{"formula": "layer of wurtzite-phase GaN 25 micrometres thick containing 2 × 10¹⁵ dopants per cubic centimetre", "xc": "VASP (mBJ)", "breakdown voltage [V]": 4580, "peak field at breakdown [MV/cm]": 2.32, "field at which electrons ionise 10⁴ times per cm [MV/cm]": 4.12}
{"formula": "10 µm of 3C-C, doped to 1e16 cm⁻³", "xc": "VASP (mBJ)", "breakdown voltage [V]": 1560, "field at which electrons ionise 10⁴ times per cm [MV/cm]": 5.38, "holes' ionisation threshold [eV]": 7.11}